Calculated properties

When YNiP2 in P4/nmm is calculated with DFT (r2SCAN), the interband part of Im ε(ω) at a photon energy of 3 eV is 9.7 and the interband part of Im ε(ω) at a photon energy of 5 eV is 7.5.
When Ti<sub>3</sub>MoIr<sub>2</sub> in #123 is calculated with DFT (r2SCAN), the interband part of Im ε(ω) at a photon energy of 0.5 eV is 59, the interband part of Im ε(ω) at a photon energy of 0.75 eV is 48, the interband part of Im ε(ω) at a photon energy of 1 eV is 45, the interband part of Im ε(ω) at a photon energy of 1.25 eV is 45, the interband part of Im ε(ω) at a photon energy of 1.5 eV is 45 and the interband part of Im ε(ω) at a photon energy of 2 eV is 30.
When RhIr<sub>3</sub>Ga<sub>4</sub> in #123 is calculated with DFT (r2SCAN), the interband part of Im ε(ω) at a photon energy of 3 eV is 13 and the interband part of Im ε(ω) at a photon energy of 5 eV is 6.1.
We ran DFT (r2SCAN) on CaLaNi2As2 in P-3m1 and found that its interband part of Im ε(ω) at a photon energy of 3 eV is 7.9 and its interband part of Im ε(ω) at a photon energy of 5 eV is 6.7.
We ran DFT (r2SCAN) on BaCaGa in P4/nmm and found that its interband part of Im ε(ω) at a photon energy of 0.5 eV is 23, its interband part of Im ε(ω) at a photon energy of 0.75 eV is 12, its interband part of Im ε(ω) at a photon energy of 1 eV is 11, its interband part of Im ε(ω) at a photon energy of 1.25 eV is 16, its interband part of Im ε(ω) at a photon energy of 1.5 eV is 21 and its interband part of Im ε(ω) at a photon energy of 2 eV is 15.
We ran DFT (r2SCAN) on V<sub>2</sub>Rh<sub>3</sub> in #71 and found that its interband part of Im ε(ω) at a photon energy of 0.5 eV is 58, its interband part of Im ε(ω) at a photon energy of 0.75 eV is 43, its interband part of Im ε(ω) at a photon energy of 1 eV is 36, its interband part of Im ε(ω) at a photon energy of 1.25 eV is 43, its interband part of Im ε(ω) at a photon energy of 1.5 eV is 46 and its interband part of Im ε(ω) at a photon energy of 2 eV is 55.
When Sc<sub>2</sub>Pd<sub>4</sub>CuSn in #166 is calculated with DFT (r2SCAN), the interband part of Im ε(ω) at a photon energy of 0.5 eV is 66, the interband part of Im ε(ω) at a photon energy of 0.75 eV is 39, the interband part of Im ε(ω) at a photon energy of 1 eV is 35, the interband part of Im ε(ω) at a photon energy of 1.25 eV is 24, the interband part of Im ε(ω) at a photon energy of 1.5 eV is 16 and the interband part of Im ε(ω) at a photon energy of 2 eV is 8.4.
We ran DFT (r2SCAN) on LaNi<sub>2</sub>B<sub>2</sub> in #15 and found that its interband part of Im ε(ω) at a photon energy of 0.5 eV is 49, its interband part of Im ε(ω) at a photon energy of 0.75 eV is 36, its interband part of Im ε(ω) at a photon energy of 1 eV is 30, its interband part of Im ε(ω) at a photon energy of 1.25 eV is 24, its interband part of Im ε(ω) at a photon energy of 1.5 eV is 20 and its interband part of Im ε(ω) at a photon energy of 2 eV is 18.
When BaPb<sub>3</sub> in #166 is calculated with DFT (r2SCAN), the interband part of Im ε(ω) at a photon energy of 0.5 eV is 93, the interband part of Im ε(ω) at a photon energy of 0.75 eV is 59, the interband part of Im ε(ω) at a photon energy of 1 eV is 40, the interband part of Im ε(ω) at a photon energy of 1.25 eV is 30, the interband part of Im ε(ω) at a photon energy of 1.5 eV is 26 and the interband part of Im ε(ω) at a photon energy of 2 eV is 19.
We ran DFT (r2SCAN) on ZrNb2Al2 in P4/mbm and found that its interband part of Im ε(ω) at a photon energy of 0.5 eV is 26, its interband part of Im ε(ω) at a photon energy of 0.75 eV is 27, its interband part of Im ε(ω) at a photon energy of 1 eV is 24, its interband part of Im ε(ω) at a photon energy of 1.25 eV is 18, its interband part of Im ε(ω) at a photon energy of 1.5 eV is 17 and its interband part of Im ε(ω) at a photon energy of 2 eV is 17.
We ran DFT (r2SCAN) on PrNi2Sn2 in I4/mmm and found that its interband part of Im ε(ω) at a photon energy of 3 eV is 11 and its interband part of Im ε(ω) at a photon energy of 5 eV is 11.
When UIrB<sub>3</sub> in #194 is calculated with DFT (r2SCAN), the interband part of Im ε(ω) at a photon energy of 0.5 eV is 34, the interband part of Im ε(ω) at a photon energy of 0.75 eV is 25, the interband part of Im ε(ω) at a photon energy of 1 eV is 20, the interband part of Im ε(ω) at a photon energy of 1.25 eV is 20, the interband part of Im ε(ω) at a photon energy of 1.5 eV is 20 and the interband part of Im ε(ω) at a photon energy of 2 eV is 22.
When Nb<sub>3</sub>Rh<sub>4</sub>Pd in #51 is calculated with DFT (r2SCAN), the interband part of Im ε(ω) at a photon energy of 3 eV is 25 and the interband part of Im ε(ω) at a photon energy of 5 eV is 11.
We ran DFT (r2SCAN) on ZrPd4Sb in Cmmm and found that its interband part of Im ε(ω) at a photon energy of 0.5 eV is 13, its interband part of Im ε(ω) at a photon energy of 0.75 eV is 18, its interband part of Im ε(ω) at a photon energy of 1 eV is 19, its interband part of Im ε(ω) at a photon energy of 1.25 eV is 15, its interband part of Im ε(ω) at a photon energy of 1.5 eV is 19 and its interband part of Im ε(ω) at a photon energy of 2 eV is 21.
We ran DFT (r2SCAN) on Y<sub>2</sub>MgPd<sub>4</sub>Ge<sub>3</sub> in #115 and found that its interband part of Im ε(ω) at a photon energy of 0.5 eV is 118, its interband part of Im ε(ω) at a photon energy of 0.75 eV is 47, its interband part of Im ε(ω) at a photon energy of 1 eV is 28, its interband part of Im ε(ω) at a photon energy of 1.25 eV is 18, its interband part of Im ε(ω) at a photon energy of 1.5 eV is 13 and its interband part of Im ε(ω) at a photon energy of 2 eV is 9.5.
When B13C2 in R-3m is calculated with DFT (r2SCAN), the interband part of Im ε(ω) at a photon energy of 3 eV is 0.12 and the interband part of Im ε(ω) at a photon energy of 5 eV is 4.6.